Simulation summary

Compound	Space group	System	Theory	Remark	ΔE_sub [eV]
eta-Fe₅Si₃	-	Sb_{Fe} defect (15-fold site), 1-in-20 replacement	r2SCAN+rVV10	-	2.94
CoPd3Si4	Pm	Bi substituting for Si (site 4 of 4), 1 in 16	HSE06	doubtful: it includes the strain energy of another functional's geometry	2.17
trigonal Ge₃N₄	P31c	Zn_{Ge} defect (site 1 of 2), 1-in-12 replacement	HSE06	-	4.20
orthorhombic Fe₅B₂Si	Fmmm	Al_{Si} defect, 1-in-4 replacement	PBEsol	-	1.19